Q: What does r2SCAN give for the Ru-Cu-Al compound Ru₃Cu₃Al₂ (space group R-3m, #166)?
A: The heat of formation is -0.1 eV/atom.

Q: What does PBEsol give for ZrCrSb2 (space group P-3m1) (remark: not the ground state)?
A: The heat of formation is -0.3 eV/atom.